Formula, System, Theory, Remark, Minimum energy thermochemically required for the reaction at 0 K [eV]
gas-phase dissociative electron attachment e⁻ + GeCl3(NHtBu) → GeCl2(NHtBu)⁻ + Cl, -, r²SCAN-D4//ωB97X-D3(BJ), not checked against measurements, 0.79
gas-phase ion-pair formation e⁻ + Fe(OH)(Me-amd) → Fe(OH)⁺ + Me-amd⁻ + e⁻, "Me-amd: N,N'-dimethylacetamidinato", B2GP-PLYP-D3(BJ)//ωB97X-D3(BJ), not checked against measurements, 10.03
ion-pair production in the gas phase (e + GeF₂(OH)₂ → GeF₂(OH)⁺ + OH⁻ + e), -, B2GP-PLYP-D3(BJ)//ωB97X-D3(BJ), not checked against measurements, 11.90
gas-phase dissociative electron attachment e⁻ + GeMe2F → GeMe2 + F⁻, -, ωB97M-V//ωB97X-D3(BJ), not checked against measurements; a structure keeps a stray imaginary mode, 0.97
the gas-phase dissociative electron attachment e⁻ + MoH5 → MoH4 + H⁻, -, r²SCAN-D4//ωB97X-D3(BJ), not checked against measurements, 1.42
"I⁻ formation from gaseous GaBrI by electron-induced ion-pair dissociation, leaving GaBr⁺", -, ωB97M-V//ωB97X-D3(BJ), not checked against measurements, 7.49
gas-phase dissociative ionization e⁻ + MoO2Cl(NEtMe) → MoO2(NEtMe) + Cl⁺ + 2 e⁻, -, B2GP-PLYP-D3(BJ)//ωB97X-D3(BJ), not checked against measurements, 17.39
the gas-phase dissociative electron attachment e⁻ + GeH2(NH2) → GeH(NH2)⁻ + H, -, B2GP-PLYP-D3(BJ)//ωB97X-D3(BJ), not checked against measurements, 1.55
gas-phase dissociative ionization e⁻ + SnMe(NMe2) → SnMe + NMe2⁺ + 2 e⁻, -, B2GP-PLYP-D3(BJ)//ωB97X-D3(BJ), "not checked against measurements; a ground state's spin is unsure; the ion is taken intact, though it has a lower isomer", 11.60
the gas-phase dissociative electron attachment e⁻ + LaS → La⁻ + S, -, r²SCAN-D4//ωB97X-D3(BJ), not checked against measurements; an atom's spin-orbit lowering may be too small, 5.30
the gas-phase dissociative electron attachment e⁻ + GeCl2Br → GeClBr + Cl⁻, -, CCSD(T)//ωB97X-D3(BJ), not checked against measurements, -1.59
EI fragmentation Si(CF₃)₃ + e⁻ → [CF₃]⁺ + Si(CF₃)₂ + 2e⁻ (gas phase), -, ωB97M-V//ωB97X-D3(BJ), not checked against measurements, 11.14
dissociative ionization of gaseous AsF₂Br into AsFBr + F⁺ + 2 e⁻ by electron impact, -, ωB97M-V//ωB97X-D3(BJ), not checked against measurements, 22.11
gas-phase dissociative ionization e⁻ + Mo(MeCp)(CO)2(NO) → Mo(MeCp)(CO)2 + NO⁺ + 2 e⁻, -, B2GP-PLYP-D3(BJ)//ωB97X-D3(BJ), not checked against measurements, 13.35
the gas-phase ion-pair formation e⁻ + Ru(CO)(PF3) → Ru(CO)⁺ + PF3⁻ + e⁻, -, B2GP-PLYP-D3(BJ)//ωB97X-D3(BJ), not checked against measurements; a ground state's spin is unsure, 10.03
gas-phase dissociative ionization e⁻ + Si(OH)(OtBu) → Si(OtBu)⁺ + OH + 2 e⁻, -, PBE0-D3(BJ)//ωB97X-D3(BJ), not checked against measurements, 11.09
gas-phase dissociative ionization e⁻ + SnMe3(OH) → SnMe3⁺ + OH + 2 e⁻, -, ωB97M-V//ωB97X-D3(BJ), not checked against measurements, 10.38
InCl₃⁻ formation through loss of neutral CO in DEA to gaseous InCl₃(CO), -, ωB97M-V//ωB97X-D3(BJ), not checked against measurements, -2.09
gas-phase dissociative ionization e⁻ + InMe(dmae) → In(dmae)⁺ + CH3 + 2 e⁻, dmae: 2-dimethylaminoethoxo, B2GP-PLYP-D3(BJ)//ωB97X-D3(BJ), not checked against measurements, 8.25
gas-phase negative ion formation via e⁻ + FeBr₂(CO)₄ → FeBr(CO)₄ + Br⁻, -, B2GP-PLYP-D3(BJ)//ωB97X-D3(BJ), not checked against measurements, -1.91
the gas-phase dissociative electron attachment e⁻ + GeMe3(NEtMe) → GeMe2(NEtMe) + CH3⁻, -, ωB97M-V//ωB97X-D3(BJ), not checked against measurements, 3.24
gas-phase dissociative electron attachment e⁻ + GaMe(NMe3) → Ga(NMe3) + CH3⁻, -, CCSD(T)//ωB97X-D3(BJ), not checked against measurements, 2.60
gas-phase dissociative ionization e⁻ + Ga(allyl)Me → Ga(allyl) + CH3⁺ + 2 e⁻, -, ωB97M-V//ωB97X-D3(BJ), not checked against measurements, 10.89
gas-phase ion-pair formation e⁻ + ZnCl(NEtMe) → Zn(NEtMe)⁺ + Cl⁻ + e⁻, -, PBE0-D3(BJ)//ωB97X-D3(BJ), not checked against measurements, 8.10